Calculated properties

[DFT-r2SCAN] Sc3Pd4Si4 (scandium palladium silicide) (Immm, orthorhombic): interband ε_2 averaged over 800–2500 nm = 20
[DFT-r2SCAN] Sc2AlGe2 (scandium aluminum germanide) (P4/mbm, tetragonal): interband ε_2 averaged over 800–2500 nm = 25